- wurtzite ZnO, Pt_Zn, charge -1, spin 1/2, about Cs symmetry, nucleus: Zn with 4 O at 1.98 to 1.99 Å, 2.85 Å from the atom with the most spin, mean of 2 alike: DD-PBE0 on HSE06 geometries (remark: the isotropic part lacks core polarization) isotropic hyperfine coupling constant of ⁶⁷Zn -6.00 MHz, axial hyperfine parameter b(⁶⁷Zn) (where A∥ = a + 2b) 1.13 MHz